Calculated properties

Mn₅GeB₂ (I4/mcm, no. 140) by r²SCAN => saturation magnetization 1.44 T, spin polarization at EF 25 %